Computed values

With RPBE//r2SCAN+rVV10, we obtain for the reaction NH3(g) → N(surface) + 3/2 H2(g) on N-covered InP(110) at a coverage of 4.1 N atoms/nm², starting from the clean surface (simulation cell with a 1.47 nm² cross-section parallel to the surface) (remark: r2SCAN+rVV10 missed its lab check on metals; a rebuilt layer, which a real surface needn't reach) a mean reaction energy (from zero up to this coverage) of 1.33 eV. With PBEsol on HSE06 geometries, we obtain for the La_Zr–Al_Zr center in monoclinic ZrO2 [P2_1/c] (charge -1, spin 1/2, about C1 symmetry, nucleus: La with 7 O at 2.24 to 2.52 Å, part of the defect, 2.5 Å from the atom with the most spin) (remark: this charge is never the stable one) a net spin on the atom (in its Voronoi cell) of 0.016 electrons. With r2SCAN ΔSCF on r2SCAN+rVV10 geometries, we obtain for an F atom (bonded to W, and to Ga of the surface; F-W 2.17 Å, F-surface Ga 1.92 Å) of intact adsorbed WF6 on GaN(10-10) (clean surface) (adsorbed at an areal density of 1.01/nm²) (remark: its lab check passed, but had no case like this; partly dissociated, with a bond stretched by over 18%) a core-level F 1s binding energy (from the vacuum level of the adsorbate-free surface, calibrated to one measured line) of 690.03 eV. With PBEsol ΔSCF on HSE06 geometries, we obtain for an O atom (bonded to 1 H at 0.97 Å, 1 Al at 1.80 Å and 1 Hf at 2.15 Å; bonded to the added H; 0.5 Å into the amorphous HfO2 from the interface) at an O vacancy with added H (charge +3; 1.2 Å into the amorphous HfO2 from the interface) in a stack of amorphous HfO2 on an amorphous Al2O3 substrate (remark: atoms' shifts narrowly missed their lab check; one small model of the interface; includes a wider rearrangement of the stack; atoms move off their sites; the passivant doesn't stay bonded at the defect) a core-level O 1s binding-energy shift (relative to the same atom without the defect) of 1.74 eV, an initial-state part of the O 1s shift (relative to the same atom without the defect) of 1.05 eV and a final-state (screening) part of the O 1s shift (relative to the same atom without the defect) of 0.69 eV. Calculations on the Zn_Ga–C_O center in monoclinic Ga2O3 (charge 0, spin 1/2, on the Ga site with 4 O at a mean 1.84 Å and the O site with 3 Ga at a mean 1.87 Å, about C1 symmetry, nucleus: Ga with 3 O at 1.84 to 1.88 Å and 1 C at 1.99 Å, 1.99 Å from the atom with the most spin) with hybrid DFT (HSE06) yield a quadrupole coupling eQVzz/h of ⁶⁹Ga of -33.2 MHz, a field-gradient asymmetry η of 0.21, a net spin on the atom (in its Voronoi cell) of 0.020 electrons, a net p spin on the atom (in its PAW sphere) of 0.007 electrons and a net d spin on the atom (in its PAW sphere) of 0.012 electrons. Calculations on Mg2Pd [Fd-3m] (r2SCAN structure) with r2SCAN + Boltzmann transport with a constant mean free path (remark: not checked against measurements) yield a transverse orbital magnetoresistance Δρ/ρ (averaged over three axes, with field times mean free path at 100 T nm) of 11 %, a transverse orbital magnetoresistance Δρ/ρ (averaged over three axes, with field times mean free path at 1000 T nm) of 190 %, a longitudinal orbital magnetoresistance Δρ/ρ (averaged over three axes, with field times mean free path at 100 T nm) of 5.7 % and a longitudinal orbital magnetoresistance Δρ/ρ (averaged over three axes, with field times mean free path at 1000 T nm) of 52 %. Calculations on B bound to the Mo vacancy in Mo1 Si2 [I4/mmm] (boron with 4 Si and 3 Mo in its coordination shell) with DFT (r2SCAN) (remark: rough, from a coarse k-mesh) yield a relaxation volume of 4.1 Å³. With DFT (r2SCAN), we obtain for an O atom (bonded to 1 In and 2 Ga; 2.72 Å from the defect) at an O vacancy holding one H (charge -1; as H on metal; the missing O was bonded to 1 In and 3 Ga; nearest metals Ga at 1.4 Å, Ga at 2.0 Å, Ga at 2.3 Å, In at 3.1 Å and Ga at 3.3 Å) in a-In-Ga-O (cation ratio In:Ga = 1:2) (remark: such values missed their lab check; a learned potential made the glass; metals trap two of the electrons, and in HSE06 such forms are almost never as stable as charge +1) a quadrupole coupling C_Q of ¹⁷O of 4.65 MHz and a field-gradient asymmetry η of 0.54. Calculations on cleavage on the (11-22) plane of AlN [P63mc] (wurtzite structure, a corrugated cut whose sides interlock by 0.31 Å, with Al outermost on one side and N on the other) with DFT (r2SCAN) (remark: this cut was chosen for its relaxed work, and a flat one may break fewer bonds; on a k-mesh that may miss the band edges) yield a calculated band gap (at a rigid opening of 0.15 Å) of 4.78 eV, a calculated band gap (at a rigid opening of 0.3 Å) of 4.46 eV, a calculated band gap (at a rigid opening of 0.45 Å) of 4.05 eV, a calculated band gap (at a rigid opening of 0.6 Å) of 3.61 eV, a calculated band gap (at a rigid opening of 0.64 Å) of 3.49 eV and a calculated band gap (at a rigid opening of 0.8 Å) of 3.00 eV. Calculations on BF3 adsorbed on bare monoclinic HfO2(001) (coverage 0.95 per nm², reacted: split into BF2 (on Hf and O) and F (on Hf), 1 B-F bond opened) with r2SCAN+rVV10 (remark: not checked against measurements; the surface is metastable, as it has a lower form; other products may be lower) yield a reactive adsorption energy from the gas (negative if exothermic) of -4.38 eV. With DFT (r2SCAN), we obtain for Hf on Si's site next to interstitial F in α-quartz SiO2 [P3221] (net spin 0 μB at charge +1 and 1 μB at charge 0, in a metastable form at charge 0) (remark: it has rearranged away from the named sites; the same atoms are lower as another defect; one vibration describes it poorly; one charge would lose its carrier to a band; from an extrapolated curve; such values missed their lab check) a Huang Rhys factor (charge +1, from the geometry of charge 0) of 53 and a Huang Rhys factor (charge 0, from the geometry of charge +1) of 240. With ωB97X-D3(BJ), we obtain for gaseous TaCl4(Me-amd)⁻ (doublet, anion of: tetrachloro(N,N'-dimethylacetamidinato)tantalum) a highest Hirshfeld spin population on one Cl atom of 0.06 and a Hirshfeld spin population on the N,N'-dimethylacetamidinato ligand of 0.10.